Computed values

When a neutral missing copper atom (next to 1 Ca, 12 Cu and 1 Si) in CaCu₁₁Si (calcium copper silicide) (space group P-1) (26-atom cell) is calculated with r²SCAN, the average outward displacement of the defect's nearest neighbors is -0.002 Å and the maximum change in position of a host atom is 0.172 Å. When a neutral missing indium atom (site 4 of 5) in In₅AlN₆ (indium aluminum nitride) (space group P3m1) (36-atom cell) is calculated with r²SCAN, the average outward displacement of the defect's nearest neighbors is 0.205 Å and the maximum change in position of a host atom is 0.225 Å. When a neutral missing tantalum atom in Ta₂NbMoSe₈ (tantalum niobium molybdenum selenide) (space group Imm2) (24-atom cell) is calculated with r2SCAN+rVV10, the average outward displacement of the defect's nearest neighbors is 0.045 Å and the maximum change in position of a host atom is 0.107 Å. When a neutral copper-on-gallium antisite defect (site 3 of 3) in Sr₂IrCu₃Ga₄ intermetallic (space group P-4m2) (30-atom cell) is calculated with r²SCAN, the average outward displacement of the defect's nearest neighbors is -0.061 Å and the maximum change in position of a host atom is 0.194 Å. When a neutral missing thallium atom in LiTl₂GaF₆ (lithium thallium gallium fluoride) (space group P-3m1) (30-atom cell) is calculated with HSE06, the average outward displacement of the defect's nearest neighbors is 0.151 Å and the maximum change in position of a host atom is 0.667 Å. When a neutral gallium-on-antimony antisite defect in Ga₄N₂PSb (space group Pmm2) (32-atom cell) is calculated with r²SCAN, the average outward displacement of the defect's nearest neighbors is -0.097 Å and the maximum change in position of a host atom is 0.363 Å. When a neutral missing zinc atom (site 1 of 3) in ordered Cd₀.₂₅Zn₀.₇₅Se (space group Cm) (32-atom cell) is calculated with r²SCAN, the average outward displacement of the defect's nearest neighbors is -0.071 Å and the maximum change in position of a host atom is 0.185 Å. We ran PBEsol on a neutral missing tellurium atom in Ga₂Se₂Te (space group Cc) (40-atom cell) and found that its average outward displacement of the defect's nearest neighbors is -0.097 Å and its maximum change in position of a host atom is 0.696 Å. We ran HSE06 on a neutral Ta vacancy in Ba2Ta2O7 (space group C2/m) (33-atom cell) and found that its average outward displacement of the defect's nearest neighbors is -0.447 Å and its maximum change in position of a host atom is 2.184 Å. We ran r²SCAN on a neutral missing vanadium atom in VCr₃ intermetallic (space group P4/mmm) (32-atom cell) and found that its average outward displacement of the defect's nearest neighbors is -0.054 Å and its maximum change in position of a host atom is 0.054 Å. We ran r²SCAN on a neutral missing oxygen atom (next to 1 Bi, 1 In and 1 Ru) in RuIn₂BiO₈ (ruthenium indium bismuth oxide) (space group Cmmm) (24-atom cell) and found that its average outward displacement of the defect's nearest neighbors is 0.123 Å and its maximum change in position of a host atom is 0.406 Å. When a neutral missing calcium atom (site 2 of 2) in SrCa₂YPd intermetallic (space group P4/mmm) (30-atom cell) is calculated with r²SCAN, the average outward displacement of the defect's nearest neighbors is -0.398 Å and the maximum change in position of a host atom is 1.040 Å. When a neutral Pd vacancy (site 2 of 4) in MgHf2Pd9 (space group P4/mmm) (24-atom cell) is calculated with r²SCAN, the average outward displacement of the defect's nearest neighbors is -0.025 Å and the maximum change in position of a host atom is 0.064 Å. When a neutral As vacancy (site 3 of 3) in Ga7As6Sb (space group I-4m2) (28-atom cell) is calculated with r²SCAN, the average outward displacement of the defect's nearest neighbors is -0.161 Å and the maximum change in position of a host atom is 1.004 Å. We ran r²SCAN on a neutral nickel-on-aluminum antisite defect (next to 6 Al, 4 Mo and 2 Ni) in TiMoNi₂Al₄ intermetallic (space group Pmm2) (32-atom cell) and found that its average outward displacement of the defect's nearest neighbors is -0.034 Å and its maximum change in position of a host atom is 0.136 Å. We ran r²SCAN on a neutral missing gallium atom (site 2 of 3) in ordered Ga₀.₃₇₅Al₀.₆₂₅P₀.₈₇₅As₀.₁₂₅ (space group R3m) (48-atom cell) and found that its average outward displacement of the defect's nearest neighbors is -0.096 Å and its maximum change in position of a host atom is 0.106 Å. We ran r²SCAN on a neutral missing fluorine atom (5-fold site) in Rb₂CuF₅ (rubidium copper fluoride) (space group P4/mmm) (32-atom cell) and found that its average outward displacement of the defect's nearest neighbors is 0.121 Å and its maximum change in position of a host atom is 0.264 Å. We ran r²SCAN on a neutral Ga-on-Ca antisite in CaCoGa4 (space group Pmma) (24-atom cell) and found that its average outward displacement of the defect's nearest neighbors is -0.049 Å and its maximum change in position of a host atom is 0.146 Å. We ran r²SCAN on a neutral Mg vacancy (next to 2 Ag, 5 La, 4 Mg and 1 Rh) in Mg4La2RhAg (space group Amm2) (32-atom cell) and found that its average outward displacement of the defect's nearest neighbors is 0.000 Å and its maximum change in position of a host atom is 0.143 Å. We ran r²SCAN on a neutral missing gallium atom (next to 1 N) in Ga₃BNP₃ (space group Amm2) (32-atom cell) (remark: doubtful: the result may have an error that comes from the set-up or the analysis) and found that its average outward displacement of the defect's nearest neighbors is 0.236 Å. When a neutral missing indium atom in Ni₅InTe (nickel indium telluride) (space group P4/mmm) (28-atom cell) is calculated with r²SCAN, the average outward displacement of the defect's nearest neighbors is -0.122 Å and the maximum change in position of a host atom is 0.142 Å. When a neutral missing selenium atom (site 2 of 3) in ordered Hf₀.₅Ti₀.₅Se₁.₅Te₀.₅ (space group Pm) (24-atom cell) is calculated with r2SCAN+D3(BJ), the average outward displacement of the defect's nearest neighbors is 0.334 Å and the maximum change in position of a host atom is 0.374 Å. We ran r²SCAN on a neutral missing phosphorus atom (4-fold site) in Y₂Ni₄CuP₃ (yttrium nickel copper phosphide) (space group P-4m2) (40-atom cell) and found that its average outward displacement of the defect's nearest neighbors is 0.160 Å and its maximum change in position of a host atom is 0.160 Å. We ran r²SCAN on a neutral missing zirconium atom in Zr₂InGa₂ intermetallic (space group P4/mbm) (30-atom cell) and found that its average outward displacement of the defect's nearest neighbors is -0.066 Å and its maximum change in position of a host atom is 0.106 Å. We ran r²SCAN on a neutral Ba vacancy in BaAu2GeSn (space group P4/nmm) (30-atom cell) and found that its average outward displacement of the defect's nearest neighbors is -0.038 Å and its maximum change in position of a host atom is 0.106 Å. When a neutral single vacancy in beta-mercury (32-atom cell) is calculated with PBEsol, the average outward displacement of the defect's nearest neighbors is -0.072 Å and the maximum change in position of a host atom is 0.149 Å. When a neutral missing iron atom in Ba₃LaFe₂O₉ (barium lanthanum iron oxide) (space group P-3m1) (30-atom cell) is calculated with r²SCAN, the average outward displacement of the defect's nearest neighbors is 0.213 Å and the maximum change in position of a host atom is 0.286 Å. We ran r²SCAN on a neutral missing scandium atom (next to 7 Ir, 1 Pt and 6 Sc) in Sc₆Ir₅Pt intermetallic (space group Cmmm) (36-atom cell) and found that its average outward displacement of the defect's nearest neighbors is -0.023 Å and its maximum change in position of a host atom is 0.151 Å. When a neutral missing ruthenium atom in Ba₃RuN₃ (barium ruthenium nitride) (space group P6₃/m) (28-atom cell) is calculated with r²SCAN, the average outward displacement of the defect's nearest neighbors is 0.652 Å and the maximum change in position of a host atom is 0.660 Å. We ran r²SCAN on a neutral missing cesium atom in CsK₂Br₃ (cesium potassium bromide) (space group P-3m1) (24-atom cell) and found that its average outward displacement of the defect's nearest neighbors is 0.127 Å and its maximum change in position of a host atom is 0.128 Å. We ran r²SCAN on a neutral missing tungsten atom (site 1 of 3) in W₃VCN₃ (space group P3m1) (32-atom cell) and found that its average outward displacement of the defect's nearest neighbors is 0.055 Å and its maximum change in position of a host atom is 0.101 Å. We ran r²SCAN on a neutral O vacancy (2-fold site) in K2SrCr2O8 (space group R-3m) (52-atom cell) (remark: doubtful: the cell's symmetry or starting geometry may have kept it from a lower structure) and found that its average outward displacement of the defect's nearest neighbors is 0.003 Å and its maximum change in position of a host atom is 0.396 Å.